Simulation summary

| Formula | Space group | Theory | Computed energy gap [eV] |
|---|---|---|---|
| Na<sub>2</sub>Sb<sub>2</sub>O<sub>3</sub>S<sub>3</sub> | R3, no. 146 | HSE06 hybrid DFT | 0.0 |